## [Zn(C7H6N2)(H2O)5]2+ in water, octahedral, singlet, ligand bound by 1 ring N, protonated at ring N; ligand, in any protonation state: benzimidazole
ωB97M-V/SMD//B3LYP-D4 with no outer waters results
Wiberg bond index (WBI) for Zn–N(ligand ring): 0.18
minimum Zn–water Wiberg bond order: 0.10
Zn–H₂O Wiberg bond order (highest value): 0.11